- rhombohedral Sn2P2Se6 in R-3: r2SCAN+rVV10 magnetization M 0.00 μ_B/atom
- TiO(OH)2 in Amm2: r2SCAN+D4 magnetization M 0.00 μ_B/atom
- monoclinic Hf2Sc3Cs3S10 in Cm: r2SCAN+rVV10 magnetization M 0.00 μ_B/atom
- polar OsLiO3: DFT-r2SCAN magnetization M 0.00 μ_B/atom
- orthorhombic NpSrN3 in Ibam: DFT-r2SCAN magnetization M 0.00 μ_B/atom
- LiCu3HfTe4 in P-43m: r2SCAN+rVV10 magnetization M 0.00 μ_B/atom
- orthorhombic Na3PO2S2 in Pnma: DFT-r2SCAN magnetization M 0.00 μ_B/atom
- trigonal SiI2 in P-3m1: r2SCAN+D4 magnetization M 0.00 μ_B/atom
- hexagonal SnHgYb in P6_3mc: DFT-r2SCAN magnetization M 0.00 μ_B/atom
- orthorhombic AgLi in Pnma: DFT-r2SCAN magnetization M 0.00 μ_B/atom
- monoclinic MoNbO5Cl in Pm: optB86b-vdW magnetization M 0.00 μ_B/atom
- SbOBr in Pcca: DFT-r2SCAN magnetization M 0.00 μ_B/atom
- cubic Rh6Mg5As6 in Im-3m: DFT-r2SCAN magnetization M 0.00 μ_B/atom
- tetragonal CaLi2SbH in P4/mmm: DFT-HSE06 magnetization M 0.00 μ_B/atom
- orthorhombic Al2CsOF5 in Imma: DFT-HSE06 magnetization M 0.00 μ_B/atom
- orthorhombic LuLiOF2 in Cmcm: DFT-r2SCAN magnetization M 0.00 μ_B/atom
- CsAlMo2O8 in P-3: DFT-r2SCAN magnetization M 0.00 μ_B/atom
- tetragonal BaN3I in P4/nmm: DFT-r2SCAN magnetization M 0.00 μ_B/atom
- orthorhombic ZnSiAs2 in Pna2_1: DFT-HSE06 magnetization M 0.00 μ_B/atom
- monoclinic La6Ge3I5 in C2/m: r2SCAN+rVV10 magnetization M 0.00 μ_B/atom
- CsAuS2 in P4/mbm: DFT-r2SCAN magnetization M 0.00 μ_B/atom
- cubic InCsCl3 in Fm-3m: r2SCAN+rVV10 magnetization M 0.00 μ_B/atom
- NaVMoO6 in P3: DFT-r2SCAN magnetization M 0.00 μ_B/atom
- cubic SnRh2Lu in Fm-3m: DFT-r2SCAN magnetization M 0.19 μ_B/atom